Simulation summary

Calculations on the V$_{Hf}$-W$_{Hf}$ associate in HfZrO$_4$ in Pc (an ordered alloy) with r²SCAN (remark: W_Hf–v_Hf(-5) may not be converged; W_Hf–v_Hf can rearrange into a lower defect; a level of W_Hf–v_Hf may be missing) yield a metastable transition level ε(5−/6−) measured from the VBM of 4.46 eV.
With r²SCAN, we obtain for the P$_{C}$-As$_{Si}$ associate in 4H-SiC (remark: As_Si–P_C(0) can rearrange into a lower defect) a metastable transition level ε(+/0) measured from the VBM of 2.07 eV.
With HSE, we obtain for the O$_{i}$-Si$_{Hf}$ associate in polar orthorhombic HfO$_2$ in Pca2$_1$ (remark: some electrons of Si_Hf–O_i(-4) may be the host's own) a metastable transition level ε(3−/4−) measured from the VBM of 5.10 eV and a metastable transition level ε(3−/4−) measured down from the CBM of 0.99 eV.
With r²SCAN, we obtain for the F$_{i}$-C$_{O}$ associate in quartz (SiO$_2$) in P3$_2$21 (remark: C_O–F_i(-3) can rearrange into a lower defect; C_O–F_i(-3) may not be converged; C_O–F_i can rearrange into a lower defect) a metastable transition level ε(2−/3−) measured from the VBM of 4.89 eV.
Calculations on N on O's site next to interstitial H in beta-Ga2O3 in C2/m with HSE (remark: N_O–H_i(+5) may not be converged) yield a metastable transition level ε(5+/4+) measured from the VBM of 0.81 eV and a metastable transition level ε(5+/4+) measured down from the CBM of 3.38 eV.
With r²SCAN, we obtain for the Hf$_{Al}$-Ge$_{Al}$ associate in wurtzite AlN a metastable transition level ε(2+/+) measured from the VBM of 3.52 eV and a metastable transition level ε(+/0) measured from the VBM of 3.11 eV.
Calculations on Cd on Ga's site next to a vacancy of Ga in zinc-blende GaP in F-43m with r²SCAN (remark: Cd_Ga–v_Ga can rearrange into a lower defect) yield a metastable transition level ε(−/2−) measured from the VBM of 0.56 eV.
Calculations on C on Al's site next to C on Al's site in alpha-Al2O3 in R-3c with r²SCAN (remark: the host may rearrange around C_Al–C_Al(0); C_Al–C_Al(0) may not be converged) yield a metastable transition level ε(+/0) measured from the VBM of 0.54 eV and a metastable transition level ε(0/−) measured from the VBM of 4.75 eV.